First-principles data

compound  symmetry  system  functional  remark  result
Fe₂Ga₃  P3̄m1, trigonal  (0001) surface, 19.5-Å-thick slab  r2SCAN  -  net magnetization 0.97 Bohr magnetons per atom
PdIn₂  Fm3̄m, cubic  -  HISS  -  density of states N(E) averaged over approximately E_F ± 0.2 eV 0.310 states/eV per atom; average Fermi velocity 14.37 10⁵ m/s
Cs2NbSBr5  I4mm  P substituting for S, 1 in 4  HSE06  -  computed energy gap between occupied and unoccupied states 1.060 eV; total magnetic moment per cell 1 μ_B; largest atomic spin magnetic moment 0.324 μ_B
PrAlH₆  R3̄m, rhombohedral  (112̄0) surface, 9.4-Å-thick slab  HSE03  -  largest atomic spin magnetic moment 1.892 μ_B
ZrTa₂AlC₂  P6₃/mmc, hexagonal  neutral Oᵢ, cell size N_atoms = 48  HSE03  doubtful: the average over energy may be far from the value at the Fermi level itself, and can even change the other way  density of states N(E) averaged over approximately E_F ± 0.4 eV 0.244 states/eV per atom
GaAl₂AsSb₂  I4̄m2, tetragonal  (100) surface, 4.2-Å-thick slab  TASK  -  EA 3.12 eV
rock-salt gallium monotelluride  Fm3̄m, cubic  B_Te, with 3.7% boron  r2SCAN  -  density of states N(E) averaged over approximately E_F ± 0.4 eV 0.372 states/eV per atom
KNaO  P3m1, trigonal  -  B3PW91  -  cell volume per atom 20.5 A^3/atom
GaB₂As₂Sb  Imm2, orthorhombic  (100) surface, 3.5-Å-thick slab  HSE06  -  computed smallest direct gap 1.990 eV
Ru₃Rh  Imm2, orthorhombic  (100) surface, 8.1-Å-thick slab  HSEsol  doubtful: it includes the strain energy of another functional's geometry  surface formation energy 3.82 J/m^2
MoRh2  Cmcm  neutral Mo vacancy, 36-atom cell  r²SCAN+SOC  -  density of states N(E) averaged over approximately E_F ± 0.4 eV 0.877 states/eV per atom
Pd₂Pt₂Ni₄SiGe₃  Pm, monoclinic  -  MACE-MPA-0 (machine-learned potential)  -  cell volume per atom 13.7 A^3/atom